{"compound": "Zn3HgS4", "space_group": "P-43m", "method": "MACE-MPA-0 (machine-learned potential)", "mixing enthalpy with respect to F4̄3m ZnS and F4̄3m HgS [meV/atom]": 19.68}